Calculated properties

rev-vdW-DF2 predicts that Rh(cyclo[C(CHCH3)CHCHCHCH])(chd) adsorbed on Rh(100) (chd: 1,3-cyclohexadiene) (remark: a bond is so stretched that an adsorbate may be little more than its pieces; an adsorbate's ring lies on the surface, and has nearly left its metal) has a shortest rhodium-rhodium bond from adsorbate to surface of 2.50 Å, a minimum bond length from adsorbed-species carbon to surface rhodium of 2.12 Å, a minimum bond length from adsorbed-species hydrogen to surface rhodium of 1.94 Å, a d(Rh–C) in the adsorbate of 2.07 Å, a longest carbon-carbon bond length in the adsorbate of 1.53 Å and a d(C–H) in the adsorbate of 1.14 Å.